Simulation summary

With r2SCAN+rVV10, we obtain for polar o-HfO2 co-doped on the cation sublattice with La (3.12%) and Ta (3.12%) (cell relaxed to zero stress, single Hf30LaTaO64 SQS, all units switched together via the tetragonal structure) a volume per cation site (at the transition state) of 33.50 Å³ and a calculated band gap (at the transition state) of 4.39 eV.
Calculations on Ce-doped o-HfO2 (Pca2₁) at 6.25% of the cation sites, with the dopants layered in successive adjacent cation planes perpendicular to b (Hf30Ce2O64 cell, zero applied stress, homogeneous P reversal with polar → spacer and spacer → polar layer transformation) with r2SCAN+rVV10 (remark: another path to the same state is lower) yield a volume per cation site (at the transition state) of 35.70 Å³ and a calculated band gap (at the transition state) of 2.58 eV.
Calculations on layered hexagonal (held flat) ZnO with Na on 25% of the cation sites and Ga on 25% of the cation sites (stress-free, one quasi-random Zn24Na12Ga12O48 cell) with r2SCAN+rVV10 yield a volume per cation site of 23.25 Å³ and a c/a ratio of 1.239.
With r2SCAN+rVV10, we obtain for wurtzite GaN with Sc on 33.3% of the cation sites ((0001) film at +2% biaxial strain, one quasi-random Ga32Sc16N48 cell) a volume per cation site of 24.87 Å³, a c/a ratio of 1.508, a mean internal parameter u of 0.3967 and a mean in-plane stress (positive if tensile) of 5.5 GPa.
With r2SCAN+rVV10, we obtain for vacancy-compensated Sr-doped ZrO2 in the antipolar Pbca structure, 3.12% Sr on cation sites, 1.56% V_O on O sites (on a (111) polar-phase template at +3% epitaxial strain, in its own energetically favored orientation, one Zr31SrO63 quasirandom configuration) a volume per cation site of 35.26 Å³ and a mean in-plane stress (positive if tensile) of 9.6 GPa.
With r2SCAN+rVV10, we obtain for (Ca, Ti)-codoped w-GaN with Ca on 16.7% and Ti on 16.7% of cation sites ((0001) film, +2% biaxial strain, one Ga32Ca8Ti8N48 SQS) a volume per cation site of 25.25 Å³, a c/a ratio of 1.530, a mean internal parameter u of 0.3914 and a mean in-plane stress (positive if tensile) of 5.5 GPa.
With r2SCAN+rVV10, we obtain for oxygen-deficient antipolar Pbca HfO2 with cation fractions of 12.5% Gd and 6.25% Ti compensated by vacancies at 3.12% of the oxygen positions (fully relaxed Hf26Gd4Ti2O62 supercell, one special quasi-random structure) a volume per cation site of 33.63 Å³.
With r2SCAN+rVV10, we obtain for indium-doped wurtzite AlN (33.3% of cation sites) (biaxially strained (+1%) (0001) film, single Al32In16N48 SQS, coherent polarization reversal through the layered hexagonal phase) a volume per cation site (at the transition state) of 22.38 Å³, a c/a ratio (at the transition state) of 1.472 and a calculated band gap (at the transition state) of 2.16 eV.
With r2SCAN+rVV10, we obtain for wurtzite Al0.75Sc0.25N with compensating vacancies on 4.17% of the cation sites and compensating vacancies on 4.17% of the N sites (stress-free, one quasi-random Al34Sc12N46 cell) a volume per cation site of 22.52 Å³, a c/a ratio of 1.520 and a mean internal parameter u of 0.4134.
Calculations on monoclinic (P21/c) HfO2 with Al on 6.25% of the cation sites and Ta on 6.25% of the cation sites (clamped to the polar phase's (001) plane at 0% biaxial strain, in its own lowest orientation, one quasi-random Hf28Al2Ta2O64 cell) with r2SCAN+rVV10 yield a volume per cation site of 33.64 Å³ and a mean in-plane stress (positive if tensile) of 1.1 GPa.
With r2SCAN+rVV10, we obtain for planar-constrained hexagonal h-Al0.83Sc0.17N with 33.3% of the cations replaced by Ga (fully relaxed Al24Ga16Sc8N48 supercell, one special quasi-random structure) a volume per cation site of 21.43 Å³ and a c/a ratio of 1.295.
With r2SCAN+rVV10, we obtain for lanthanum-doped wurtzite AlN (8.33% of cation sites) ((0001) film under +2% biaxial strain, one quasirandom Al44La4N48 supercell, lowest of the unconstrained polarization-reversal paths found, 48 f.u. reversed) a volume per cation site (at the transition state) of 23.17 Å³, a c/a ratio (at the transition state) of 1.569 and a calculated band gap (at the transition state) of 3.20 eV.
Calculations on wurtzite Al0.75Sc0.25N with Mg on 18.8% of the cation sites and compensating vacancies on 6.25% of the N sites (stress-free, one quasi-random Al27Sc12Mg9N45 cell) with r2SCAN+rVV10 yield a volume per cation site of 23.05 Å³, a c/a ratio of 1.421 and a mean internal parameter u of 0.4323.
With r2SCAN+rVV10, we obtain for layered hexagonal GaN co-doped with 16.7 cat% Zn and 16.7 cat% Si, held flat (fully relaxed Ga32Zn8Si8N48 supercell, one special quasi-random structure) a volume per cation site of 21.54 Å³ and a c/a ratio of 1.416.
With r2SCAN+rVV10, we obtain for planar-constrained hexagonal h-Ga0.75Sc0.25N with 4.17% of the cations replaced by Gd (fully relaxed Ga34Sc12Gd2N48 supercell, one special quasi-random structure) a volume per cation site of 23.64 Å³ and a c/a ratio of 1.336.
With r2SCAN+rVV10, we obtain for zb-GaN:Er with Er on 41.7% of cation sites (fully relaxed Ga28Er20N48 supercell, one special quasi-random structure) a volume per cation site of 27.28 Å³.
Calculations on Nb- and N-doped o-HfO2 (Pca2₁), Nb on 6.25% of cation sites and N on 3.12% of anion sites (zero external stress, single Hf30Nb2O62N2 SQS cell, lowest-lying free (unconstrained) switching path found, 32-f.u. cell) with r2SCAN+rVV10 yield a volume per cation site (at the transition state) of 32.78 Å³ and a calculated band gap (at the transition state) of 3.51 eV.
Calculations on polar Pca2₁ Hf0.5Zr0.5O2 containing Al on 6.25% of cation sites together with compensating O-site vacancies on 1.56% of O sites ((111) film under -2% biaxial strain, one quasirandom Hf15Zr15Al2O63 supercell, lowest of the unconstrained polarization-reversal paths found, 32 f.u. reversed) with r2SCAN+rVV10 (remark: the polar phase is strongly distorted) yield a volume per cation site (at the transition state) of 32.96 Å³ and a calculated band gap (at the transition state) of 4.26 eV.
Calculations on wurtzite AlN doped with La (16.7% of all cation sites), with the dopants filling adjacent c-planes in sequence (zero stress, Al40La8N48 supercell, lowest-energy unconstrained polarization switching path found for 48 formula units) with r2SCAN+rVV10 (remark: the saddle is unconfirmed) yield a volume per cation site (at the transition state) of 23.90 Å³, a c/a ratio (at the transition state) of 1.658 and a calculated band gap (at the transition state) of 1.90 eV.
With r2SCAN+rVV10, we obtain for t-ZrO2:Pr (P42/nmc) with 6.25% Pr on the cation sublattice and 1.56% charge-compensating V_O on the O sublattice (fully relaxed Zr30Pr2O63 supercell, one special quasi-random structure) a volume per cation site of 34.12 Å³.
With r2SCAN+rVV10, we obtain for wurtzite Al0.67Sc0.33N with Zn on 8.33% of the cation sites and Ti on 8.33% of the cation sites (stress-free, one quasi-random Al24Sc16Ti4Zn4N48 cell) a volume per cation site of 23.49 Å³, a c/a ratio of 1.503 and a mean internal parameter u of 0.4007.
With r2SCAN+rVV10, we obtain for planar layered-hexagonal GaN, constrained flat (lattice-matched in plane to wurtzite (0001), biaxially strained by +3%) a volume per cation site of 22.14 Å³, a c/a ratio of 1.459 and a mean in-plane stress (positive if tensile) of -3.8 GPa.
With r2SCAN+rVV10, we obtain for polar orthorhombic (Pca21) Hf0.5Zr0.5O2 with Sb on 12.5% of the cation sites and compensating vacancies on 3.12% of the O sites (stress-free, one quasi-random Hf14Zr14Sb4O62 cell, uniform polarization reversal with the polar and spacer layers swapping roles) a volume per cation site (at the transition state) of 34.36 Å³ and a calculated band gap (at the transition state) of 2.60 eV.
With r2SCAN+rVV10, we obtain for orthorhombic antipolar HfO2 (space group No. 61, Pbca) containing zirconium on 25% of its cation sites (fully relaxed Hf24Zr8O64 supercell, one special quasi-random structure) a volume per cation site of 33.06 Å³.